Q: What does transition-state theory on optB88-vdW//r2SCAN+rVV10 (no better than guessing on published processes) give for the initial uptake of bis(cyclopentadienyl)dihydridomolybdenum after the inhibitor bis(dimethylamino)dimethylsilane (100 Pa; a full layer wherever it stays) on pristine Mo(110) compared to a-SiO2 with a surface OH density of 4.1 per nm² (precursor at 10 Pa) (remark: r2SCAN+rVV10 missed its lab check on sticking probabilities; first steps on ideal surfaces, not a film's selectivity; one patch of a glass that a learned potential made; the slab has a lower form; this approach missed its lab check on selectivity; uptake on Mo(110) is rough; uptake on SiO2 is rough)?
A: The log10 of the Mo(110)/SiO2 uptake rate ratio at 150 °C is 13.4, the log10 of the Mo(110)/SiO2 uptake rate ratio at 250 °C is 10.7 and the log10 of the Mo(110)/SiO2 uptake rate ratio at 350 °C is 8.9.